We ran MN15-L on HgMgSi2As4 (space group I-4, no. 82) and found that its mean electron mass is 0.20 m_e.
When SrBa2O3 (space group Cmcm, no. 63) is calculated with r2SCAN meta-GGA (remark: doubtful), the mean electron mass is 0.64 m_e.
When PbMgSeS (space group I41md, no. 109) is calculated with GGA-PBEsol, the mean electron mass is 0.18 m_e.
We ran r2SCAN meta-GGA on ZnAgNaSiTe4 (space group I-4, no. 82) and found that its mean electron mass is 0.16 m_e.
We ran r2SCAN meta-GGA on SnSi5 (space group Imm2, no. 44) (remark: doubtful) and found that its mean electron mass is 0.26 m_e.
We ran rVV10 on Al2Mg2Se3Te2 (space group P-3m1, no. 164) and found that its mean electron mass is 0.31 m_e.
When BiSc4Ag2AsSe4 (space group C222, no. 21) is calculated with MS0, the mean electron mass is 1.07 m_e.
We ran r2SCAN+rVV10 on ordered Mg0.6Hg0.4Se (space group R3m, no. 160) and found that its mean electron mass is 0.10 m_e.
When CdSrS2O8 (space group R-3, no. 148) is calculated with r2SCAN meta-GGA, the mean electron mass is 0.59 m_e.
When Nb2InK3O8 (space group P-3m1, no. 164) is calculated with GGA-PBEsol, the mean electron mass is 0.99 m_e.
We ran PBEsol+D3(BJ) on Zn2AlNO2 (space group Cmc21) and found that its mean electron mass is 0.25 m_e.
We ran WC on GaBiAg2O4 (space group P-3m1, no. 164) and found that its mean electron mass is 0.37 m_e.
When RhYH6 (space group R-3m, no. 166) is calculated with GGA-PBEsol, the mean electron mass is 0.51 m_e.
We ran GGA-PBEsol on ScYTa2O8 (space group P2) (remark: doubtful: two programs disagree under PBEsol) and found that its mean electron mass is 2.58 m_e.
When LaSrS2F (space group P4/nmm, no. 129) is calculated with HISS+SOC, the mean electron mass is 0.44 m_e.
We ran r2SCAN meta-GGA on Ca8N4Se (space group F-43m, no. 216) and found that its mean electron mass is 1.24 m_e.